compound; space group; system; experiment; method; magnetization M [Bohr magnetons per atom]
VSnSe₂S₂; P3m1; ε = -4.5% along [1-100], all other strain components zero; -; optB88-vdW; 0.2
Sr2Lu2MnO6; Cmce; -; -; r2SCAN meta-GGA; 0.4
LiCu₂F₅; Cmcm; ε_[001] = +2.4%, uniaxial; -; r2SCAN meta-GGA; 0.2
Fe₂Co₃Pt₃; P-4m2; +4.5% shear, axes [001] and [100]; -; DFT (PBEsol); 1.5
LiYVO₄; P4/nmm; -; -; PBE+U; 0.0
OsFe₃B₄; Pm; +2% isotropic strain within the (001) plane; -; DFT (PBE); 0.6
Heusler Co2MnGa; Fm-3m; -; saturation moment per atom = 1.02 μB; DFT (PBEsol); 1.0
TaTiO₄; Pmmm; -; -; DFT (PBEsol); 0.1